First-principles data

HfO2 (Pca21), (100) surface, 7.8 Å film
functional: HSE06@PBE
ionization potential: 8.48 eV

ordered InAs<sub>0.5</sub>Sb<sub>0.5</sub> (P3m1)
functional: CHGNet 0.3.0 (machine-learned potential)
cell volume per atom: 32.7 Å³ per atom